Calculated properties

Os2Al3 (space group I4/mmm), complex formed by an Al vacancy and the N interstitial (V_Al–N_i), vacancy on the 2a Al site
functional: PBEsol
remark: not checked against measurements; a lower pair with a displaced host atom isn't counted; only metastable, as the same atoms are lower as a pair
defect formation energy relative to the lowest-energy N site at the Os-rich limit where a native defect becomes spontaneous: 2.54 eV
defect formation energy relative to the lowest-energy N site at the Al-rich limit where a native defect becomes spontaneous: 3.65 eV
formation energy relative to the most stable N site, at the midpoint of the chemical potential range: 3.09 eV